Calculated properties

| crystal | symmetry | functional | result |
|---|---|---|---|
| Ba3Bi2O6 | I4/mmm | r²SCAN + SOC | spin splitting of the valence band 0.00 meV; valence-band spin-splitting coefficient α 0.00 eV Å; SOC-induced conduction-band spin splitting 0.00 meV; CB spin-splitting coefficient α 0.00 eV Å |
| Cs2Cu2MgBr6 | C2/m | r²SCAN + SOC | spin splitting of the valence band 0.00 meV; valence-band spin-splitting coefficient α 0.00 eV Å; SOC-induced conduction-band spin splitting 0.00 meV; CB spin-splitting coefficient α 0.00 eV Å |
| CuBe2GaSe4 | I-42m | r²SCAN + SOC | spin splitting of the valence band 1 meV; valence-band spin-splitting coefficient α 0.09 eV Å; SOC-induced conduction-band spin splitting 0.00 meV |
| SrPb2O2Cl2 | C2/m | r²SCAN + SOC | spin splitting of the valence band 0.00 meV; valence-band spin-splitting coefficient α 0.00 eV Å; SOC-induced conduction-band spin splitting 0.00 meV; CB spin-splitting coefficient α 0.00 eV Å |